First-principles data

Mn3Co3GaGe (P4mm, no. 99) / optB86b-vdW / density of states within about 0.2 eV of the Fermi level: 0.910 states/eV per atom / spin polarisation near the Fermi level: 6.53 % / largest spin moment on one atom: 2.265 μB
Hf2N (P42/mnm, no. 136) / GGA-PBEsol / density of states within about 0.2 eV of the Fermi level: 0.414 states/eV per atom
TiPdPt2Si3Ge (Pm, no. 6) / BLYP / density of states within about 0.2 eV of the Fermi level: 0.499 states/eV per atom
TiNbCo6 (P4/mmm, no. 123), +2% uniaxial strain along [001] / GGA-PBE / density of states within about 0.2 eV of the Fermi level: 1.056 states/eV per atom
SnP (I4mm), -1% biaxial strain in the (001) plane / r²SCAN / density of states within about 0.2 eV of the Fermi level: 0.233 states/eV per atom / mean Fermi velocity: 14.18 10⁵ m/s
Ga3AlAs2Bi2 (Pm) / GGA-PBEsol / density of states within about 0.2 eV of the Fermi level: 0.096 states/eV per atom
ordered In0.8Ga0.2P0.2As0.8 (I4mm, no. 107) / GGA-PBE / density of states within about 0.2 eV of the Fermi level: 0.564 states/eV per atom
TiMo6Al (Pm-3, no. 200) / LAK / density of states within about 0.2 eV of the Fermi level: 0.691 states/eV per atom